Simulation summary

Compound	Symmetry	Theory	Bulk elastic modulus [GPa]
NiRuMo2	I4/mmm	PET-OMat-S (machine-learned potential)	254
CaB4 (calcium tetraboride)	Pnma	MACE-MPA-0 (machine-learned potential)	147
ordered Ta0.625Nb0.375W	Cmm2	PET-OMAD-S (machine-learned potential)	226
Cu3AgAl4O8	R-3m	PBEsol	178
ordered MgTe0.75S0.25	Cm	PBEsol	39
ordered Mg0.5Zn0.25Cd0.25S	Cm	PET-OMat-S (machine-learned potential)	57
AlPtW3Mo2Ti	P1	EAM (force field)	256
Zr3Ti5N8	R-3m	PBEsol	282